Simulation summary

Within transition-state theory on r²SCAN+rVV10, the reaction OH* + CF3COOH → O2CCF3* + H2O on methylated amorphous SiO2 (a model of SiOCH), with 2.8 Si-CH3 and 1.4 OH per nm² (1.45 nm² cell, gas at 10 Pa) (remark: not checked against measurements; one patch of a glass that a learned potential made; the slab may have a lower form) is found to have an Arrhenius activation energy for product desorption into the gas phase at 250 °C of 0.28 eV, a log10(A_des / s⁻¹) for the gaseous product at 250 °C of 14.8 and a log10(k_des/s⁻¹) of the gaseous product at 250 °C of 12.0. Within HSE06, an amorphous HfO2 layer deposited on amorphous In3GaZn2O8 (IF1) (remark: one small model of the interface; this method missed its lab check) is found to have a height of the valence band edge of amorphous In3GaZn2O8 above that of amorphous HfO2 of 0.42 eV and a conduction band offset, EC(a-HfO2) − EC(a-In3GaZn2O8) of 2.88 eV. Within PBE0-D3(BJ) on r²SCAN+rVV10 geometries, the reaction B-C + H2 → B-H + H-C of one molecule with one B-C bond in SiBCN glass (H atomic fraction 8%, model stoichiometry Si28B24N54C8H10) (local geometry of one 1.72 Å bond selected for an energetically low transition state: target B linked to 1 N and 2 C, outgoing C to 4 B with back bonds at 87°, 109° and 119° to the reacting bond) (remark: the same calculation in r2SCAN+rVV10 missed its lab check on reaction energies; the glass is a bond-switching model; this glass's gap and easiest reactions may be those of defects) is found to have a reaction energy ΔE referenced to the isolated molecule and the bare glass, negative if favorable of -1.09 eV. surface-bound Al(CH3CH(CH2)CH3)Cl2 on IrAl (110), Al/Ir-terminated was studied in rev-vdW-DF2, where its shortest Al–Ir bond length between adsorbate and surface equals 2.45 Å, its shortest bond from adsorbate Al to surface Al equals 3.02 Å, its shortest Cl–Al bond length between adsorbate and surface equals 2.46 Å, its shortest Cl–Ir bond length between adsorbate and surface equals 2.59 Å, its d(Al–C) in the adsorbate equals 1.98 Å and its longest C-C bond length in the adsorbate equals 1.54 Å. a free-standing (110) film of 8 cation layers cut from monoclinic (P21/c) Hf0.5Zr0.5O2 (Hf and Zr in alternate planes, bare) was studied in r²SCAN+rVV10 (remark: not checked against measurements), where its distance between cation planes 1 and 2, counting from the side with the higher vacuum potential equals 1.259 Å, its distance between cation planes 2 and 3, counting from the side with the higher vacuum potential equals 2.268 Å, its distance between cation planes 3 and 4, counting from the side with the higher vacuum potential equals 1.432 Å, its distance between cation planes 4 and 5, counting from the side with the higher vacuum potential equals 2.175 Å, its distance between cation planes 5 and 6, counting from the side with the higher vacuum potential equals 1.431 Å and its distance between cation planes 6 and 7, counting from the side with the higher vacuum potential equals 2.264 Å. Within r²SCAN+rVV10, the band of the antisymmetric Si-C stretch of CH3 bonded to Ru and Si (one mode per cell) at the reacting site before the step Cl* + SiMe3* → SiMe3Cl (earlier: SiMe3Cl dissociates at its bond to Cl) on clean (0001) surface of ruthenium (lateral cell size 1.0 nm²) (remark: such values missed their lab check in r2SCAN+rVV10) is found to have a harmonic vibrational wavenumber ν̃ of 626 1/cm and a harmonic frequency ω of the deuterated analog (D for H) of 585 1/cm. Within rev-vdW-DF2 on r²SCAN+rVV10 geometries, the reaction B-O + H2O → B-OH + H-O of one molecule with one B-O bond in BPSG with an atomic ratio B:P:Si = 3:2:14 (modeled as Si28B6P4O75) (for cleavage of one typical 1.35 Å bond between the B under attack (bound to 3 O) and the departing O (bound to 1 B and 1 Si, bond angle 142°)) (remark: not checked against measurements; the glass is a bond-switching model) is found to have an energy of the unreacted molecule adjacent to the bond vs. the isolated molecule and guest-free glass of -0.46 eV. Within r2SCAN, monoclinic (P21/c) HfO2 with Al on 6.25% of the cation sites and compensating vacancies on 1.56% of the O sites (clamped to the polar phase's (001) plane at -1% biaxial strain, in its own lowest orientation, one quasi-random Hf30Al2O63 cell) (remark: not checked against measurements) is found to have an εr^S (static, mean) of 17.1, a static permittivity normal to the film at fixed strain, with its long axis along the film's normal and its twofold axis in the film's plane of 14.9, a mean optical dielectric constant of 4.48, a lowest principal clamped static permittivity ε^S of 14.4, an intermediate principal clamped static permittivity ε^S of 18.0 and a largest principal low-frequency dielectric constant, clamped (fixed strain) of 18.8. C on O's site in alpha-Al2O3 (R-3c) (charge -1, spin 1/2, about C2 symmetry, nucleus: C with 4 Al at 1.88 to 1.97 Å, part of the defect and with the most spin) was studied in DD-PBE0 on HSE06 geometries, where its carbon-13 contact hyperfine coupling equals 29.1 MHz, its dipolar ¹³C hyperfine coupling constant T (A∥ = a_iso + 2T) equals 64.8 MHz and its net spin within the atom's Voronoi cell equals 0.738 electrons. the aqueous cleavage of the Ge-N bond of Ge(OH)3-NH2 (a cluster model of the oxidised surface of a nitride of Ge) by H3PO4 (3 further explicit waters, etchant at 1 mol/L, associative path) was studied in ωB97M-V/C-PCM//B3LYP-D4 (remark: this method missed its lab check), where its Δ‡G at 25 °C (greatest increase from the reactants or any preceding local minimum) equals 37.3 kJ/mol and its log10 k (Eyring, per bond, k in s⁻¹, 25 °C, 1 M etchant) equals 6.3. A Cl atom (bonded to 3 Rh of the surface) of reacted SiMe2Cl2 (split into C2H6ClSi (on Rh) and Cl (on Rh)) on clean (111) surface of rhodium (adsorbate coverage of 1.01 per nm²) was studied in r²SCAN on r²SCAN+rVV10 geometries (remark: other products may be lower), where its Q_Bader of Cl (ground state) equals -0.42 e, its Bader charge of Cl with the core hole (hole charge included) equals -0.02 e and its adsorbate's uptake of Bader electrons in response to core ionisation (overstates the charge transfer) equals 0.65. gaseous MgMe(NH2) (name: amido(methyl)magnesium) was studied in CCSD(T)//ωB97X-D3(BJ) (remark: not checked against measurements), where its vertical ionization potential equals 8.71 eV and its IP_ad equals 8.43 eV. Within PBEsol, the Ru_Co defect in fluorite-type CoSi2 (remark: not checked against measurements) is found to have an Ω_rel of 7.0 Å^3, a slope of the defect formation energy versus biaxial strain in the (001) plane (tensile positive) of -66 meV/% and a ∂E_form/∂ε for [100] uniaxial loading with free lateral relaxation, tensile strain positive of -21 meV/%. Within PBEsol, the Σ51 (1 1 10)[1-10] symmetric tilt grain boundary in bcc Nb (remark: not checked against measurements) is found to have a work of separation, W_sep of 4.48 J/m^2. Within r²SCAN+rVV10, free-standing monolayer 1H-MoS2 with a 21.8° tilt boundary of pentagons and heptagons, with Mo-Mo bonds (in-plane supercell, number of atoms = 120) (remark: the cell has a second, opposite boundary) is found to have an E_HOMO vs. vacuum of -5.43 eV and a LUMO energy relative to the vacuum level of -5.31 eV. The reaction BuSH → SBu* + H* (by S-H scission, opening one of the surface's Si-N bonds; BuSH = butanethiol) on non-crystalline Si3N4 with areal densities of 4.3 F and 4.3 NH per square nanometre (1.16 nm² periodic slab, gas held at 10 Pa) was studied in transition-state theory on HSE06-D3(BJ)//r²SCAN+rVV10 (remark: r2SCAN+rVV10 missed its lab check on sticking probabilities; its edge-sharing tetrahedra may be unusually reactive; one patch of a glass that a learned potential made; the product can fall back, so it assumes a further step that takes 1 s; the slab has a lower form), where its log10 of the net turnover frequency in s⁻¹ at 150 °C, neglecting competing reactions equals -6.7, its log10 of the net turnover frequency in s⁻¹ at 250 °C, neglecting competing reactions equals -8.0, its log10 of the net turnover frequency in s⁻¹ at 350 °C, neglecting competing reactions equals -8.8 and its log10 of the net turnover frequency in s⁻¹ at 450 °C, neglecting competing reactions equals -9.4. Within optB88-vdW//rev-vdW-DF2, CH3CCH* dissociation to CH3CC* + H* at the (110) surface of molybdenum (remark: the same calculation in rev-vdW-DF2 missed its lab check) is found to have an energy barrier for the surface reaction from the adsorbed initial state of 1.12 eV and an apparent activation energy relative to the gas-phase reactant of -2.76 eV. An O atom (neighbours Ga at 1.93 Å (which has 5 O), In at 2.13 Å (6 O), In at 2.16 Å (6 O), Zn at 2.31 Å (5 O)) in amorphous indium gallium zinc oxide with an atomic ratio of In:Ga:Zn = 3:1:2 (quenched structure 1, no defects, broadening of 1 eV, energy axis shifted so the ZnO peak matches experiment) was studied in r²SCAN with half a core hole (remark: such values missed their lab check; a learned potential made the glass), where its leading-edge position of the O K-edge XAS at σ_abs = 0.25 Mb equals 531.83 eV, its center of mass of the O K-edge XAS spectrum between 528 and 548 eV equals 538.36 eV, its E_peak (O K-edge XAS, peak 1 of 3) equals 535.1 eV, its O K-edge NEXAFS peak energy (2nd peak out of 3) equals 537.0 eV and its O K-edge XAS peak energy E_peak (3rd of 3) equals 539.8 eV. the gas-phase dissociation TiF4(NHMe2) → TiF3(NHMe2) + F was studied in B2GP-PLYP-D3(BJ)//ωB97X-D3(BJ) (remark: not checked against measurements), where its bond dissociation energy at 0 K equals 5.42 eV. Within r2SCAN, the γ-line for a rigid shift of 1/3[-1100] on the (0001) plane of hexagonal SiC (No. 186) (4H polytype, glide set, p = 10×10²⁰ cm⁻³ (free holes)) (remark: not checked against measurements) is found to have a γus (normal relaxation only) of 2601 mJ/m², a u_max/u_slip on the γ-line, with relaxation only perpendicular to the slip plane of 0.5, a maximum restoring stress, relaxation along the plane normal only of 45.42 GPa and a γ-surface energy at the full slip vector, atoms relaxed only perpendicular to the slip plane of 13.1 mJ/m². The In_Ge defect in rutile GeO2 (No. 136) (defect charge -1, concentration 1e20 cm⁻³, carrier-phonon scattering not included) was studied in r²SCAN + T-matrix and Boltzmann transport (remark: this method missed its lab check on dopants that give free carriers; the defect's scattering is probably a little low), where its mean phonon-defect scattering rate at 1.5 THz (force-constant perturbation only) equals 0.26 ns⁻¹, its mean phonon-defect scattering rate at 2 THz (force-constant perturbation only) equals 0.71 ns⁻¹, its mean phonon-defect scattering rate at 3 THz (force-constant perturbation only) equals 5.3 ns⁻¹, its mean phonon-defect scattering rate at 4 THz (force-constant perturbation only) equals 73 ns⁻¹, its mean phonon-defect scattering rate at 6 THz (force-constant perturbation only) equals 59 ns⁻¹ and its mean phonon-defect scattering rate at 8 THz (force-constant perturbation only) equals 83 ns⁻¹. Within r2SCAN, the B_Si–O_N complex in orthorhombic Si2N2O (No. 36) (net charge 0 e) is found to have a ⟨q_Bader⟩ over 2 N atoms at 2.9 Å from the defect centre of -2.30 e, an atoms-in-molecules (AIM) charge of one silicon atom 2.9 Å from the defect's center of 3.12 e, an atoms-in-molecules (AIM) charge of one silicon atom 3.4 Å from the defect's center of 3.12 e, an atoms-in-molecules (AIM) charge of one oxygen atom 3.4 Å from the defect's center of -1.64 e, a ⟨q_Bader⟩ over 2 Si atoms at 3.5 Å from the defect centre of 3.12 e and a ⟨q_Bader⟩ over 2 N atoms at 3.6 Å from the defect centre of -2.31 e. Within B3LYP-D4/C-PCM, the aqueous cleavage of the Si-C bond of Si(OH)3-CH2NH2 (a cluster model of a low-k film, as made or after a plasma) by OH⁻ (associative pathway, 3 additional explicit waters, etchant concentration 1 mol/L) (remark: this method missed its lab check) is found to have a G(top) − G(bottom) at 25 °C for the two points that set the ωB97M-V barrier of 120.8 kJ/mol. Intact adsorbed HfCl4 on bare m-HfO2(-111) surface (adsorbate coverage of 0.76 per nm²) was studied in r²SCAN on r²SCAN+rVV10 geometries (remark: partly dissociated, with a bond stretched by over 18%), where its adsorbate-induced VL shift vs. the surface before adsorption equals 0.83 eV. The Mg_i defect in rhombohedral Sb2Te3 (No. 166) was studied in HSE06 (remark: a further charge may be stable; a lower state may be missing; this method missed its lab check), where its most positive thermodynamically stable charge state equals 2 e and its lower limit of the stable charge states equals 0.00 e. The Zr_Dy defect in cubic Dy2O3 (No. 206) (Wyckoff 8a site, 6-fold coordinated by O, mean neighbour distance 2.28 Å) was studied in r²SCAN with HSE06 band edges + a polaron self-interaction correction (remark: such peaks were too low in GaN; this method missed its lab check on levels), where its free-to-bound emission peak (radiative hole capture, initial q = 0) equals 3.48 eV. Within HSE06 on r²SCAN+rVV10 geometries, t-phase (P42/nmc) HfO2 with V dopants on 12.5% and compensating vacancies on 3.12% of the cation sublattice (zero stress, one Hf27V4O64 special quasirandom structure (SQS)) (remark: not checked against measurements; the tetragonal cell is distorted, and is tetragonal only on average) is found to have a highest occupied electronic level measured from that of the polar Pca2_1 structure, with energies lined up at the anions of 0.10 eV and a conduction band minimum relative to that of the polar Pca21 phase (aligned at the anions) of 0.09 eV. Within ωB97M-V with measured sublimation enthalpies and rev-vdW-DF2's formation energy of the solid, the reaction Cu(P(CH3)3)(acac)(g) + 34 Al(CH3)2Cl(g) → CuAl2(s) + 15 AlH(CH3)2(g) + 17 Al(CH3)Cl2(g) + P(CH3)3(g) + CH2CCHCCH(g) + 3/2 C2H2(g) + 2 CO(g) + 16 CH3(g) (acac: acetylacetonate) (remark: this method missed its lab check) is found to have a ΔrH(298 K) of 48.30 eV. The etch step *NH + HBr(g) → Br (on 1 Zr) + *NH-H (HBr splitting its H-Br bond; once the site has reacted with 1 HBr) on clean ZrN(100) surface (lateral cell area of 1.36 nm²) was studied in r²SCAN+rVV10 (remark: not checked against measurements), where its E_ads before reaction (negative = bound) equals -0.83 eV and its E(product) − E(separated reactants) equals -2.38 eV. Within r²SCAN with HSE06 band edges, the Si_i defect in bixbyite Y2O3 (remark: a lower state may be missing; a charge may not be stable; the host's gap may be too narrow) is found to have a (0/-) acceptor level above the valence band of 4.80 eV, a (0/-) acceptor level below the conduction band of 0.85 eV, a (-/2-) double acceptor level above the valence band of 4.83 eV and a (-/2-) double acceptor level below the conduction band of 0.83 eV. Within PBEsol, Co at the Σ13 (431)[-111] symmetric tilt grain boundary in fcc Cu (substituting for Cu, 3.07 solute atoms per nm²) is found to have a Co impurity moment of 1.49 Bohr magnetons. A Zn atom (neighbours O at 1.94, 2.00 and 2.03 Å; nearest metal Zn at 2.84 Å; 1.81 Å from the defect) with the most spin in its sphere at an O vacancy (charge +1; the missing O was bonded to 4 Zn; nearest metals Zn at 1.8 Å, Zn at 2.1 Å, Zn at 2.7 Å, Zn at 2.8 Å and Ga at 3.5 Å) in amorphous indium gallium zinc oxide with an atomic ratio of In:Ga:Zn = 1:3:6 was studied in r2SCAN (remark: a learned potential made the glass; this form is never the stable one in HSE06), where its s-orbital spin population in the atom's PAW sphere equals 0.080 electrons, its p-orbital spin population in the atom's PAW sphere equals 0.061 electrons and its d-projected spin population within the atomic PAW sphere equals -0.003 electrons.